Calculated properties

r²SCAN predicts that an extra In atom in silicon-rich hydrogenated amorphous silicon nitride (SiN:H) with 13% H (charge +3, Fermi level at mid-gap, mean over cells' lowest sites) (remark: not checked against measurements; the glass is a bond-switching model) has an E_sol vs. bulk In of 4.59 eV and a solution energy (atomic In reference) of 2.19 eV.